We ran MACE-MPA-0 (machine-learned potential) on ZrTiSi4 (Amm2) and found that its average volume per atom is 16 Å^3/atom.
We ran LDA on Hf3ZrN4 (Pm-3m) and found that its E_form is -2.2 eV per atom.